perovskite-phase BaTiO3 with 1 zinc and 2 tantalum co-substituted for titanium in every 8 formula units, lowest-energy configuration found, relaxed at zero stress, space group Cm, pseudocubic axes a ≤ b ≤ c, single domain, clamped, 0 K | r2SCAN+rVV10 with PBEsol's Born charges and ε∞ (remark: this method missed its lab check; the cell is polar, so this may be a frozen ferroelectric's response) | static relative permittivity ε_r (lowest principal value) 47.5 | intermediate principal static relative permittivity 66.1 | largest principal component of the total (electronic + ionic) static dielectric tensor 73.6
Ge(111), with one H on each top Ge atom, etch step (*Ge)GeH2(OH) + H(g) → *Ge• + GeH3(OH)(g) (H• breaking the last Ge-Ge back bond), 1.25 nm² cell | HSE06-D3(BJ)//r2SCAN+rVV10 (remark: this method missed its lab check on barriers; no saddle was found; semilocal DFT tends to lower or remove radicals' barriers) | overall energy barrier, desorption included (largest energy rise from any state to any later state) 0.35 eV
amorphous phase of In-Ga-Zn-O with 2:1:1 cation stoichiometry, In atom (neighbours O at 2.08, 2.10, 2.12 and 2.14 Å; nearest metal Ga at 2.99 Å; 1.84 Å from the defect) at an O vacancy with one H 3.4 Å away (charge 0; as H on metal; the missing O was bonded to 3 In and 1 Zn; the metals nearest to the vacant site are Ga at 1.7 Å, In at 1.8 Å, In at 2.3 Å, Zn at 2.9 Å and In at 3.6 Å) | r2SCAN (remark: a learned potential made the glass; this form is never the stable one in HSE06) | s-projected atomic spin population (PAW sphere) 0.018 electrons | α minus β p-electron population in the atom's PAW sphere 0.018 electrons | l = 2 spin population in the atom's PAW augmentation sphere 0.010 electrons
monoclinic hafnium oxide (P2_1/c), complex formed by a substitutional niobium impurity at the hafnium site and a substitutional carbon impurity at the oxygen site, charge +2, spin 1/2, on the O site with 3 Hf at a mean 2.08 Å, about C1 symmetry, nucleus: C with 1 O at 1.40 Å, 1 Nb at 2.02 Å and 1 Hf at 2.30 Å, part of the defect and with the most spin | HSE06 | ¹³C Fermi contact term a 81.2 MHz | b(¹³C) (where A∥ = a + 2b) 58.0 MHz | Voronoi atomic spin population ρ 0.644 electrons | s-projected spin magnetization within the atom's PAW sphere 0.022 electrons | net p-electron spin within the atom's projector augmented-wave sphere 0.321 electrons
CO2* → CO* + O* on Ir(211) precovered with 9.1 × 10¹⁴ CO cm⁻², slab area 1.09 × 10⁻¹⁴ cm² per cell | rev-vdW-DF2 (remark: this method missed its lab check on clean surfaces' barriers) | activation barrier relative to the adsorbed reactant 1.07 eV | reverse barrier height, E_b,rev, from products at infinite separation on the surface 0.72 eV | transition-state energy relative to the gas-phase reactant 0.89 eV
near-interfacial V_O in an amorphous Al2O3/SiO2 bilayer, both layers amorphous, d = 0.5 Å from interface 1 into a-SiO2, first shell 1 Al / 1 Si | TASK (remark: one site in one model; a metastable level in HSE06; a lower state of another sort isn't counted; the same calculation in HSE06 missed its lab check) | (+2/+1) charge transition level above the VBM of amorphous Al2O3 1.70 eV
splitting of surface-bound SiH(CH3)3 into surface-bound Si(CH3)3 and H on the molybdenum (110) surface already carrying 2.3 cyclopentadienyl ligands per square nanometer, slab area 1.75 × 10⁻¹⁴ cm² per cell | RPBE//rev-vdW-DF2 (remark: any barrier to entering the layer is left out) | transition-state energy relative to the gas-phase reactant 0.85 eV
SiBr4(ads) → SiBr3(ads) + Br(ads) on Si-terminated Mo5Si3(110) | rev-vdW-DF2 | silicon-bromine distance in the activated complex (bond being broken) 2.60 Å | imaginary frequency of the transition state (magnitude, rigid slab) 46 cm-1 | net charge on the adsorbate at the saddle point (Bader partitioning) -0.39 e | ZPE correction to the forward barrier -0.03 eV
zinc-blende GeSi, substitutional tungsten impurity at the silicon site, ordered cell, defect charge -1, 1 unpaired spin | HSE06 (remark: from a small supercell, whose images affect the defect strongly; the force constants are rough) | W–Ge stretching force constant for the 4 nearest Ge neighbors 11.4 eV/Å²
Pca2₁ Hf0.5Zr0.5O2:N (3.12% anion-site substitution, 1.56% of O sites vacant for charge compensation), (111) layer under equibiaxial strain of +2%, one Hf16Zr16O61N2 special quasi-random cell, domain-wall-free switching with interchange of spacer and polar sublayers | PBEsol (remark: not checked against measurements) | energy barrier for polarization reversal 42.2 meV per formula unit | energy difference between the reversed and initial states at fixed dopant positions 27.8 meV per formula unit | P_s along c (ΔP/2) 45.5 μC cm⁻²
CH2CHNCH(ads) → CHCHNCH(ads) + H(ads) on Al-terminated NiAl(100) | RPBE//rev-vdW-DF2 (remark: not checked against measurements) | reaction energy with each species adsorbed separately -0.21 eV
baddeleyite (zirconia), complex formed by a substitutional tantalum impurity at the zirconium site and a substitutional scandium impurity at the zirconium site, charge -1, spin 1/2, about C1 symmetry, nucleus: Sc with 7 O at 2.07 to 2.36 Å, part of the defect, 3.27 Å from the atom with the most spin | DD-PBE0 on HSE06 geometries (remark: not checked against measurements) | ⁴⁵Sc quadrupolar coupling constant C_Q -9.69 MHz